Calculated properties

We ran HSE on the (101̄0) face of Al₅V [P6₃22, no. 182] (film 8.4 angstroms in thickness) and found that its magnetic moment is 0.35 μ_B/atom.
We ran MS1 on a (0001) film of Ir4Co (about 11 Å thick ({111} on the underlying cubic axes)) and found that its magnetic moment is 0.40 μ_B/atom.
When MnAgCuSiS₄ [I4̄, no. 82] is calculated with LDA+U+SOC, the magnetic moment is 0.62 μ_B/atom.
We ran r²SCAN on CrAg₂Cs₂Te₄ [C2/m, no. 12] and found that its magnetic moment is 0.30 μ_B/atom.
We ran HSE on Ga₃NbTi₄ [I4/mcm, no. 140] and found that its magnetic moment is 0.39 μ_B/atom.
We ran r2SCAN+rVV10 on Ru2Co5 [R-3m] and found that its magnetic moment is 1.42 μ_B/atom.
We ran MVS on a 2D sheet of AlCrSe₃ [Cmc2₁, no. 36] (1 monolayer) and found that its magnetic moment is 0.60 μ_B/atom.
When Rb2NaRuF6 [Fm-3m] is calculated with GGA-PBEsol, the magnetic moment is 0.10 μ_B/atom.